DFT results

With scalar-relativistic r²SCAN, we obtain for an isolated pair of neutral Nb and Te atoms (lowest electronic state found, positive if the Te end is positive) an electric dipole moment μ(r = 0.35 Å) of -2.26 D, an electric dipole moment μ(r = 0.4 Å) of -1.42 D, an electric dipole moment μ(r = 0.45 Å) of -2.47 D, an electric dipole moment μ(r = 0.5 Å) of -3.90 D, an electric dipole moment μ(r = 0.6 Å) of 0.42 D and an electric dipole moment μ(r = 0.7 Å) of 0.30 D.
With ωB97M-V without VV10//ωB97X-D3(BJ), we obtain for gaseous HfCpBr (name: bromo(cyclopentadienyl)hafnium) (remark: a ground state's spin is unsure; spin-contaminated) a permanent dipole moment (PDM) of 3.60 D.
Calculations on gaseous RhH(Me-amd)(NH2)(CO) (Me-amd: N,N'-dimethylacetamidinate) with ωB97X-D3(BJ) (remark: a species has a lower, rearranged form) yield an electric dipole magnitude of 3.02 D.
Calculations on a free pair of neutral oxygen and palladium atoms (lowest electronic state found, positive if the Pd end is positive) with scalar-relativistic r²SCAN yield an electric dipole moment μ(r = 0.2 Å) of -1.08 D, an electric dipole moment μ(r = 0.25 Å) of -1.18 D, an electric dipole moment μ(r = 0.3 Å) of 1.97 D, an electric dipole moment μ(r = 0.35 Å) of 1.65 D, an electric dipole moment μ(r = 0.4 Å) of 1.10 D and an electric dipole moment μ(r = 0.45 Å) of 0.33 D.
Calculations on gaseous Ge(NH2)2 (name: diamidogermanium) with ωB97M-V without VV10//ωB97X-D3(BJ) yield a permanent dipole moment (PDM) of 1.15 D.
With PBE0-D3(BJ), we obtain for gaseous WCl4(NH2)2 a dipole moment of the molecule, μ of 0.00 D, a HOMO eigenvalue of -8.36 eV, a calculated HOMO–LUMO gap of 4.17 eV, a ZPVE of 154.8 kJ mol⁻¹, a S⦵(298 K) of 423 J/(mol K) and a harmonic frequency of the mode with the highest IR intensity of 366 1/cm.
Calculations on gaseous PtH(SiH3)(CH3)2(CO) with ωB97X-D3(BJ) yield an electric dipole magnitude of 1.13 D.
Calculations on an isolated pair of neutral Ar and Hf atoms (lowest electronic state found, positive if the Hf end is positive) with scalar-relativistic r²SCAN yield an electric dipole moment μ(r = 0.7 Å) of -2.67 D, an electric dipole moment μ(r = 0.8 Å) of -1.33 D, an electric dipole moment μ(r = 0.9 Å) of 0.04 D, an electric dipole moment μ(r = 1 Å) of -1.72 D, an electric dipole moment μ(r = 1.1 Å) of -0.94 D and an electric dipole moment μ(r = 1.2 Å) of -0.20 D.
With PBE0-D3(BJ), we obtain for gaseous CH3N(CH3)CH2CH2NCH2 a static dipole moment of 1.56 D, an energy of the highest occupied molecular orbital (HOMO) of -6.25 eV, a calculated HOMO-LUMO gap of 5.88 eV, a zero-point vibrational energy of 448.5 kJ mol⁻¹ and a standard absolute entropy, 298 K of 377 J/(mol K).
With rev-vdW-DF2, we obtain for gaseous GaC2H8N, the monomer of Ga3(NMe2)3H6 (from the crystal with space group P21/c, 4 formula units per primitive cell) a magnitude of the molecular dipole of 0.85 D and a lowest harmonic frequency ω_min of 175 1/cm.
Calculations on gaseous Al(thf)Br3 (from the crystal with space group P21, an ordered model of a disordered crystal) with rev-vdW-DF2 yield a magnitude of the molecular dipole of 7.71 D, a lowest harmonic frequency ω_min of 28 1/cm, an average length of the Al–Br bonds of 2.287 Å and an average length of the Al–O bonds of 1.897 Å.
Calculations on gaseous GaH(OH) (name: hydrido(hydroxo)gallium) with ωB97M-V without VV10//ωB97X-D3(BJ) yield a permanent dipole moment (PDM) of 1.66 D.
Calculations on gaseous Cu(C7H11N2)(C5H12Si) (C7H11N2 has SMILES CC([NH-])=CC1=NCCC1, C5H12Si has SMILES C=C[Si](C)(C)C) (from the crystal with space group P21/c, 4 formula units per primitive cell) with rev-vdW-DF2 yield a magnitude of the molecular dipole of 0.55 D, a lowest harmonic frequency ω_min of 22 1/cm, an average length of the Cu–N bonds of 1.902 Å and an average length of the Cu–C bonds of 1.985 Å.
Calculations on a free pair of neutral nickel and niobium atoms (lowest electronic state found, positive if the Nb end is positive) with scalar-relativistic r²SCAN yield an electric dipole moment μ(r = 0.6 Å) of 4.27 D, an electric dipole moment μ(r = 0.7 Å) of 3.37 D, an electric dipole moment μ(r = 0.8 Å) of 3.74 D, an electric dipole moment μ(r = 0.9 Å) of 3.78 D, an electric dipole moment μ(r = 1 Å) of 3.51 D and an electric dipole moment μ(r = 1.1 Å) of 3.63 D.
Calculations on gaseous C8H20Sb2 (SMILES C[CH2][Sb]([CH2]C)[Sb]([CH2]C)[CH2]C) (from the crystal with space group P-1, 2 formula units per primitive cell) with rev-vdW-DF2 (remark: the crystal's bond lengths may be wrong, to judge by measurements) yield a magnitude of the molecular dipole of 0.55 D, a lowest harmonic frequency ω_min of 31 1/cm, a mean Sb-Sb bond length of 2.871 Å and an average length of the Sb–C bonds of 2.212 Å.
Calculations on gaseous PbBr3 (name: lead tribromide) with ωB97M-V without VV10//ωB97X-D3(BJ) yield a permanent dipole moment (PDM) of 2.14 D.